wurtzite cadmium selenide by HSEsol -> calculated smallest direct gap 1.487 eV [experiment: band gap 1.73 eV (wurtzite)]